With r²SCAN+rVV10, we obtain for the etch step (*C)2(*CF)CF + HF(g) → (*C)(*CF)CF2 + *CH (HF breaking the C-C back bond) on F-terminated diamond(100)-(2×1), one F per dimer atom (1.01 nm² cell) a length of the new C-F bond in the product of 1.33 Å and a length of the new C-H bond in the product of 1.05 Å.